YZnSn$_2$, thin (100)-oriented layer, about 9 Å thick, with germanium in place of the outermost tin by HISS → computed bandgap 0.0 eV